Relaxed structures from a DFT study of W(CO)6 adsorbed on bare hexagonal La2O3(0001)

They can include metastable forms and reference structures, such as a clean host or a free molecule. Learned potentials proposed many of the starting structures, and made any amorphous part.

A slab (C6La36O60W), relaxed in r2SCAN+rVV10 with the first 45 atoms held:
103
Lattice="11.7859 0 0 -5.893 10.2069 0 0 0 31" pbc="T T F"
O 1.963 1.134 5
O 5.891 1.134 5
O 9.82 1.134 5
O -0.001 4.536 5
O 3.927 4.536 5
O 7.856 4.536 5
O -1.966 7.938 5
O 1.963 7.938 5
O 5.891 7.938 5
La -0.001 2.267 5.603
La 3.928 2.267 5.603
La 7.856 2.267 5.603
La -1.965 5.67 5.603
La 1.963 5.67 5.603
La 5.892 5.67 5.603
La -3.93 9.072 5.603
La -0.001 9.072 5.603
La 3.928 9.072 5.603
O 3.926 0 7.106
O 7.855 0 7.106
O 11.784 0 7.106
O 1.962 3.402 7.106
O 5.891 3.402 7.106
O 9.819 3.402 7.106
O -0.002 6.805 7.106
O 3.926 6.805 7.106
O 7.855 6.805 7.106
La 1.96 1.131 8.585
La 5.888 1.131 8.585
La 9.817 1.131 8.585
La -0.005 4.533 8.585
La 3.924 4.533 8.585
La 7.853 4.533 8.585
La -1.969 7.936 8.585
La 1.96 7.936 8.585
La 5.888 7.936 8.585
O -0.004 2.265 9.241
O 3.924 2.265 9.241
O 7.853 2.265 9.241
O -1.968 5.668 9.241
O 1.96 5.668 9.241
O 5.889 5.668 9.241
O -3.933 9.07 9.241
O -0.004 9.07 9.241
O 3.924 9.07 9.241
O 1.983 1.112 11.046
O 5.886 1.126 11.023
O 9.799 1.134 11.002
O -0.004 4.548 10.996
O 3.9 4.522 11.017
O 7.871 4.51 11
O -1.972 7.947 11.04
O 1.96 7.934 11.084
O 5.894 7.968 11.065
La -0.007 2.268 11.68
La 3.944 2.277 11.688
La 7.839 2.266 11.683
La 1.956 5.641 11.668
La 5.897 5.647 11.701
La -1.981 5.664 11.667
La -3.924 9.062 11.701
La -0.013 9.084 11.691
La 3.931 9.105 11.687
O 3.953 0.016 13.139
O 7.883 0.057 13.131
O 5.903 3.457 13.09
O 7.857 6.654 13.136
O -0.057 0.211 13.207
O -1.853 3.382 13.248
O 1.824 3.37 13.194
O -0.067 6.696 13.17
O 3.976 6.738 13.185
La 2.064 1.078 14.56
La -0.023 4.646 14.62
La 1.994 7.912 14.563
La 5.885 1.101 14.662
La 9.721 1.112 14.671
La 3.915 4.559 14.745
La 7.847 4.56 14.693
La -1.937 7.917 14.684
La 5.845 7.882 14.721
O -3.954 9.013 14.971
O 3.947 2.283 15.092
O 0.066 9.019 15.078
O 7.789 2.281 15.184
O 1.937 5.699 15.216
O 3.898 9.052 15.156
O 5.888 5.646 15.339
O -1.969 5.692 15.327
O 0.173 2.342 15.66
C -0.091 1.74 16.834
O -1.884 10.026 16.912
O 10.486 1.505 17.051
C 3.053 0.329 17.359
O 2.928 3.868 17.57
O 6.064 8.559 17.567
C 2.393 2.91 17.936
C -5.268 9.547 17.961
W 1.508 1.13 18.302
C 0.095 1.847 19.66
C 2.576 0.667 19.958
O -0.636 2.216 20.449
O 3.162 0.402 20.909

A slab (C6La36O60W), relaxed in r2SCAN+rVV10 with the first 45 atoms held:
103
Lattice="11.7859 0 0 -5.893 10.2069 0 0 0 31" pbc="T T F"
O 1.963 1.134 5
O 5.891 1.134 5
O 9.82 1.134 5
O -0.001 4.536 5
O 3.927 4.536 5
O 7.856 4.536 5
O -1.966 7.938 5
O 1.963 7.938 5
O 5.891 7.938 5
La -0.001 2.267 5.603
La 3.928 2.267 5.603
La 7.856 2.267 5.603
La -1.965 5.67 5.603
La 1.963 5.67 5.603
La 5.892 5.67 5.603
La -3.93 9.072 5.603
La -0.001 9.072 5.603
La 3.928 9.072 5.603
O 3.926 0 7.106
O 7.855 0 7.106
O 11.784 0 7.106
O 1.962 3.402 7.106
O 5.891 3.402 7.106
O 9.819 3.402 7.106
O -0.002 6.805 7.106
O 3.926 6.805 7.106
O 7.855 6.805 7.106
La 1.96 1.131 8.585
La 5.888 1.131 8.585
La 9.817 1.131 8.585
La -0.005 4.533 8.585
La 3.924 4.533 8.585
La 7.853 4.533 8.585
La -1.969 7.936 8.585
La 1.96 7.936 8.585
La 5.888 7.936 8.585
O -0.004 2.265 9.241
O 3.924 2.265 9.241
O 7.853 2.265 9.241
O -1.968 5.668 9.241
O 1.96 5.668 9.241
O 5.889 5.668 9.241
O -3.933 9.07 9.241
O -0.004 9.07 9.241
O 3.924 9.07 9.241
O 1.957 1.137 11.024
O 5.889 1.157 11.018
O 0.005 4.53 11.039
O 3.897 4.521 11.046
O 7.866 4.527 10.995
O -1.997 7.931 11
O 5.898 7.95 11.002
O 9.816 1.131 11.085
O 1.985 7.915 11.065
La 3.924 2.242 11.689
La 0.013 2.266 11.691
La 7.831 2.283 11.669
La -1.966 5.68 11.667
La 1.948 5.664 11.699
La 5.892 5.669 11.68
La 3.951 9.047 11.687
La -3.925 9.081 11.683
La -0.027 9.073 11.702
O 1.958 3.37 13.138
O -0.128 6.869 13.136
O -5.856 10.147 13.133
O -1.93 10.154 13.089
O 5.938 3.534 13.192
O 9.754 3.505 13.169
O 4.132 6.735 13.209
O 7.778 6.714 13.248
O 1.876 10.195 13.185
La 9.779 1.115 14.561
La 3.825 4.473 14.559
La 7.958 4.493 14.621
La 1.933 1.148 14.664
La 5.919 1.125 14.745
La -0.037 4.516 14.682
La -1.945 7.93 14.693
La 1.934 7.995 14.721
La 5.92 8.029 14.673
O 1.921 5.71 14.985
O -0.086 2.23 15.075
O 3.93 2.235 15.078
O 7.894 2.27 15.219
O -3.888 9.118 15.193
O 3.92 9.1 15.151
O -1.948 5.657 15.324
O -0.023 9.08 15.339
O 5.866 5.478 15.662
C 5.47 6.004 16.835
O 1.775 3.388 16.909
O 5.861 7.172 17.053
C 2.688 3.968 17.358
O 5.815 2.32 17.56
O 2.408 7.458 17.572
C 5.253 3.261 17.929
C 3.036 6.571 17.965
W 4.149 4.912 18.302
C 5.476 5.779 19.66
C 3.219 4.209 19.956
O 6.162 6.229 20.448
O 2.699 3.827 20.904

A slab (C6La36O60W), relaxed in r2SCAN+rVV10 with the first 45 atoms held:
103
Lattice="11.7859 0 0 -5.893 10.2069 0 0 0 31" pbc="T T F"
O 1.963 1.134 5
O 5.891 1.134 5
O 9.82 1.134 5
O -0.001 4.536 5
O 3.927 4.536 5
O 7.856 4.536 5
O -1.966 7.938 5
O 1.963 7.938 5
O 5.891 7.938 5
La -0.001 2.267 5.603
La 3.928 2.267 5.603
La 7.856 2.267 5.603
La -1.965 5.67 5.603
La 1.963 5.67 5.603
La 5.892 5.67 5.603
La -3.93 9.072 5.603
La -0.001 9.072 5.603
La 3.928 9.072 5.603
O 3.926 0 7.106
O 7.855 0 7.106
O 11.784 0 7.106
O 1.962 3.402 7.106
O 5.891 3.402 7.106
O 9.819 3.402 7.106
O -0.002 6.805 7.106
O 3.926 6.805 7.106
O 7.855 6.805 7.106
La 1.96 1.131 8.585
La 5.888 1.131 8.585
La 9.817 1.131 8.585
La -0.005 4.533 8.585
La 3.924 4.533 8.585
La 7.853 4.533 8.585
La -1.969 7.936 8.585
La 1.96 7.936 8.585
La 5.888 7.936 8.585
O -0.004 2.265 9.241
O 3.924 2.265 9.241
O 7.853 2.265 9.241
O -1.968 5.668 9.241
O 1.96 5.668 9.241
O 5.889 5.668 9.241
O -3.933 9.07 9.241
O -0.004 9.07 9.241
O 3.924 9.07 9.241
O 9.839 1.118 11.018
O 1.963 1.161 11.047
O 0.002 4.533 11.025
O 3.917 4.527 11.037
O 7.862 4.56 10.999
O -1.961 7.921 11.002
O 5.877 7.927 10.995
O 5.858 1.119 11.064
O 1.959 7.937 11.085
La -0.025 2.277 11.69
La 3.927 2.278 11.699
La 7.866 2.283 11.702
La -1.964 5.654 11.683
La 1.953 5.652 11.69
La 5.898 5.659 11.667
La -3.935 9.066 11.68
La -0.038 9.059 11.686
La 3.951 9.079 11.669
O 1.94 3.416 13.138
O 9.75 3.393 13.088
O 6.006 3.47 13.136
O -0.075 6.793 13.135
O 7.887 0.074 13.186
O 4.046 6.803 13.168
O -3.971 6.909 13.247
O -5.808 10.091 13.189
O -2.131 10.059 13.211
La 1.958 1.248 14.558
La 5.8 7.864 14.619
La 1.963 7.976 14.561
La 5.952 1.123 14.722
La 9.794 1.107 14.746
La 0.024 4.549 14.663
La 7.837 4.515 14.693
La 3.925 4.568 14.681
La -1.905 7.86 14.673
O 3.98 2.277 14.991
O -0.035 2.274 15.068
O 1.971 5.755 15.077
O -1.949 5.604 15.195
O 3.907 9.031 15.22
O 0.023 9.058 15.152
O 7.869 2.275 15.34
O 5.869 5.654 15.322
O -4.09 9.184 15.658
C -3.44 9.261 16.834
O 2.028 3.561 16.908
O -2.626 8.337 17.051
C 2.078 2.48 17.358
O 10.872 0.615 17.556
O 5.243 0.97 17.579
C 0.182 0.622 17.925
C 4.159 0.872 17.97
W 2.164 0.742 18.301
C -3.662 9.362 19.655
C 2.025 1.896 19.958
O -3.631 8.539 20.44
O 1.959 2.534 20.909

A slab (C6La36O60W), relaxed in r2SCAN+rVV10 with the first 45 atoms held:
103
Lattice="11.7859 0 0 -5.893 10.2069 0 0 0 31" pbc="T T F"
O 1.963 1.134 5
O 5.891 1.134 5
O 9.82 1.134 5
O -0.001 4.536 5
O 3.927 4.536 5
O 7.856 4.536 5
O -1.966 7.938 5
O 1.963 7.938 5
O 5.891 7.938 5
La -0.001 2.267 5.603
La 3.928 2.267 5.603
La 7.856 2.267 5.603
La -1.965 5.67 5.603
La 1.963 5.67 5.603
La 5.892 5.67 5.603
La -3.93 9.072 5.603
La -0.001 9.072 5.603
La 3.928 9.072 5.603
O 3.926 0 7.106
O 7.855 0 7.106
O 11.784 0 7.106
O 1.962 3.402 7.106
O 5.891 3.402 7.106
O 9.819 3.402 7.106
O -0.002 6.805 7.106
O 3.926 6.805 7.106
O 7.855 6.805 7.106
La 1.96 1.131 8.585
La 5.888 1.131 8.585
La 9.817 1.131 8.585
La -0.005 4.533 8.585
La 3.924 4.533 8.585
La 7.853 4.533 8.585
La -1.969 7.936 8.585
La 1.96 7.936 8.585
La 5.888 7.936 8.585
O -0.004 2.265 9.241
O 3.924 2.265 9.241
O 7.853 2.265 9.241
O -1.968 5.668 9.241
O 1.96 5.668 9.241
O 5.889 5.668 9.241
O -3.933 9.07 9.241
O -0.004 9.07 9.241
O 3.924 9.07 9.241
O 1.956 1.131 11.015
O 5.889 1.131 11.043
O 9.816 1.133 11.033
O -0.004 4.533 11.03
O 3.924 4.531 11.033
O 7.855 4.537 11.014
O -1.967 7.936 11.032
O 1.962 7.932 11.015
O 5.889 7.936 11.027
La -0.001 2.263 11.68
La 3.914 2.261 11.685
La 7.855 2.277 11.684
La -1.972 5.666 11.68
La 1.96 5.671 11.68
La 5.894 5.666 11.683
La -3.934 9.075 11.683
La 0.004 9.063 11.684
La 3.92 9.066 11.683
O 1.943 3.373 13.154
O 5.902 3.428 13.154
O 9.803 3.428 13.154
O 0.025 6.8 13.155
O 3.928 6.802 13.173
O 7.852 6.804 13.172
O -1.998 10.2 13.155
O 1.977 10.177 13.156
O 5.887 10.201 13.173
La 5.889 1.13 14.629
La 9.808 1.11 14.645
La -0.004 4.533 14.618
La 3.948 4.536 14.643
La -1.981 7.953 14.646
La 1.951 1.145 14.701
La 7.87 4.534 14.7
La 1.952 7.92 14.7
La 5.889 7.936 14.672
O 7.848 2.248 15.228
O 3.941 2.269 15.227
O -0.016 9.081 15.232
O -0.045 2.276 15.263
O 1.972 5.626 15.261
O -1.939 5.696 15.264
O 5.901 5.668 15.29
O -3.94 9.079 15.29
O 3.92 9.059 15.29
O 1.846 2.441 17.602
O 9.086 3.951 17.61
O 0.864 7.144 17.618
C 1.163 3.206 18.11
C -1.696 4.16 18.117
C 0.552 6.166 18.121
W 0.011 4.506 19.201
C -0.506 2.924 20.393
C 1.642 4.838 20.394
C -1.09 5.738 20.41
O -0.792 2.048 21.068
O 2.545 5.021 21.07
O -1.7 6.418 21.097
